Computed values

| crystal | space group | case | method | remark | E_bind (> 0 attractive, < 0 repulsive) [eV] |
|---|---|---|---|---|---|
| Cu | Fm3̄m, cubic | C_i-N_i defect pair, supercell: 108 sites, separation: 4.38 Å, shared host neighbors: none, Cu neighbors: 6 for C, 6 for N | RPBE on rescaled r2SCAN geometries | not checked against measurements; may not be converged with the k-mesh | -0.010 |